Calculated properties

formula	symmetry	method	hyperbolic bandwidth [eV]	C* (CIE L*C*h)	CIE 1976 lightness (L*)	a* (redness/greenness)	color coordinate b*	lowest principal plasma energy [eV]
HfTiCF2	P3m1	r2SCAN+rVV10	1.67	20	68	11	16	0.29
Y2MgNi2	P4/mbm, No. 127	DFT (r2SCAN)	0.00	3	81	3	0.00	3.50
CaAu2	P6/mmm, No. 191	r2SCAN+rVV10	0.49	15	80	-11	10	4.94
K2Ba2Pt	R3m, No. 160	r2SCAN+rVV10	0.00	31	65	10	29	2.03
Mg2Pb	Pnma, No. 62	DFT (r2SCAN)	0.00	2	85	-1	-2	3.06
SrPt	Cmcm, No. 63	DFT (r2SCAN)	0.00	6	70	3	-5	1.11
ScMg2Ga2Al5	Cmmm, No. 65	DFT (r2SCAN)	0.00	2	88	-2	1	5.30
RhIrP	F-43m, No. 216	DFT (r2SCAN)	0.00	5	74	1	-5	7.40
SrInAl	Pnma	DFT (r2SCAN)	0.00	3	82	-3	0.00	2.09
ThCuSi	P6_3/mmc, No. 194	DFT (r2SCAN)	0.00	3	75	3	1	3.21
SrCa2Rh	Cmcm, No. 63	DFT (r2SCAN)	0.00	4	78	2	3	2.82
Hf2NBr2	P-3m1	r2SCAN+rVV10	0.81	13	69	-3	12	0.67
LuPdAl	P-62m, No. 189	DFT (r2SCAN)	0.00	2	75	2	2	3.99
YMgPd2	Fm-3m, No. 225	DFT (r2SCAN)	0.00	21	77	-4	21	6.30
SnTaS2	P63/mmc	DFT (r2SCAN)	0.66	11	71	7	9	2.31
trigonal BaSi2	P-3m1	DFT (r2SCAN)	0.00	1	70	0.00	1	2.92
SrMgHg2	Fm-3m	DFT (r2SCAN)	0.00	14	92	-3	14	6.46
Ca2In	Pnma, No. 62	DFT (r2SCAN)	0.00	4	81	-3	2	1.66
Nb2Sb3S4Cl	P-6m2, No. 187	DFT (r2SCAN)	0.77	3	78	0.00	3	0.69
Nb3Mo2	I4/mmm, No. 139	DFT (r2SCAN)	0.00	1	82	1	0.00	6.61
SrIn	Pm-3m, No. 221	DFT (r2SCAN)	0.00	10	79	8	-6	5.68
TiWC2	R-3m	DFT (r2SCAN)	0.00	4	71	3	3	4.90
CaMgIn	P-62m, No. 189	DFT (r2SCAN)	0.00	4	82	2	-3	3.46
HfMo2	P6_3/mmc, No. 194	DFT (r2SCAN)	0.00	3	83	2	3	4.24